First-principles data

Formula & Space group & Theory & Remark & Formation energy referenced to the R-3c phases of Sc₂Te₃ and Sc₂Se₃ [meV per atom] \\
\hline
ordered Sc₂Te₀.₅Se₂.₅ & #5 & B1WC & doubtful: it includes the strain energy of another functional's geometry & 15.01 \\